Calculated properties

- IrPTe (Pmn2₁): DFT (PBEsol) mean atomic volume 19.0 Å³ per atom
- MgK₂ZnH₅F (I4mm): HSE06 hybrid DFT mean atomic volume 12.6 Å³ per atom